Computed values

At the transition-state theory on optB88-vdW//r2SCAN+rVV10 level, the reaction O-H* + AlEt3 → O-AlEt2* + C2H6 (AlEt3 = triethylaluminium) on methylated amorphous SiO2 (a model of SiOCH), with 2.8 Si-CH3 and 1.4 OH per nm² (1.45 nm² cell, gas at 10 Pa) (remark: r2SCAN+rVV10 missed its lab check on sticking probabilities; one patch of a glass that a learned potential made; the slab may have a lower form) shows a lg(r_net / s⁻¹) per site, competing pathways excluded, T = 150 °C of 4.4, a lg(r_net / s⁻¹) per site, competing pathways excluded, T = 250 °C of 4.3, a lg(r_net / s⁻¹) per site, competing pathways excluded, T = 350 °C of 4.3 and a lg(r_net / s⁻¹) per site, competing pathways excluded, T = 450 °C of 4.1.